- Ga4Rh3 (space group R-3m), Au(Rh) center (14-fold site), 1 out of 12: PET-MAD-S 1.6 (machine-learned potential) energy of substitution 1.4 eV
- Pb6PtNiSrBa (space group Amm2): r²SCAN near-Fermi-level density of states (DOS, window half-width ≈ 0.4 eV) 0.414 states/eV per atom, polycrystalline shear modulus in the Voigt-Reuss-Hill approximation 14.28 GPa, E_Hill 39.37 GPa, ΔH_mix relative to BaSrPt2Pb6 (Amm2) and BaSrNi2Pb6 (Amm2) 0.089 meV per atom, Poisson's ratio (Voigt–Reuss–Hill average) 0.379, isotropic aggregate VP 2.711 km s⁻¹
- V3W5 (space group Im-3m), Mo substituting for W (next to 8 W), 1 in 20: r2SCAN-L (remark: doubtful: it includes the strain energy of another functional's geometry) energy of substitution 0.0 eV
- Ga5P2As2Sb (space group C2), (100) slab, t_film = 13.4 Å: r²SCAN EA 3.6 eV
- Al4CuPdCa2 (space group Amm2), (010) slab, t_film = 4.2 Å: GGA-PBEsol (remark: doubtful) near-Fermi-level density of states (DOS, window half-width ≈ 0.2 eV) 0.625 states/eV per atom
- Ni2RhNb (space group Pmmn), (001) slab, t_film = 9.2 Å: GGA-PBEsol E_vac − EF 4.6 eV
- In6MgCa2 (space group P-3m1): HSE12s (remark: doubtful) near-Fermi-level density of states (DOS, window half-width ≈ 0.2 eV) 0.336 states/eV per atom
- Y2FePt3Si4 (space group C222), In substituting for Si (site 1 of 3), 1 in 12: r²SCAN lattice constant a 5.755 Å, length of lattice vector b 5.755 Å, c-axis lattice parameter 10.16 Å, average distance from the dopant site to its 4 nearest neighbors 2.619 Å, per-atom volume change ΔV/V0 1.903 %
- V2Ba2O5 (space group P4/mmm): r2SCAN+D3(BJ) near-Fermi-level density of states (DOS, window half-width ≈ 0.4 eV) 0.529 states/eV per atom
- InAgAuPd (space group I-4m2), (100) slab, t_film = 4.2 Å: GGA-PBEsol E_vac − EF 4.5 eV
- Ba8Rh3Ag (space group R-3m), neutral Ag-on-Rh antisite, 24-atom cell: HSE12 near-Fermi-level density of states (DOS, window half-width ≈ 0.4 eV) 0.501 states/eV per atom
- potassium fluorohafnate (space group P-62m): G0W0+BSE ground-state direct-exciton binding energy 2.086 eV, EX (lowest bright state) 9.219 eV, index of refraction at 589 nm (excitons included) 1.539 [experiment: K2HfF6 (C2/c): refractive index 1.461 (at 589 nm, middle principal value)]
- Rh4ScLa2P3 (space group P-4m2): r2SCAN+D3(BJ) near-Fermi-level density of states (DOS, window half-width ≈ 0.4 eV) 0.538 states/eV per atom
- Mg4As3P5 (space group P1): GGA-PBEsol bulk modulus B0 52 GPa
- Nb2Sn3S6Se4 (space group Cm), sheet, 1 layer: TASK E_vac − E_VBM 5.6 eV
- ZnRh3Cr2 (space group P4/mmm), (110) slab, t_film = 6.3 Å: HSE (remark: doubtful) E_vac − EF 4.4 eV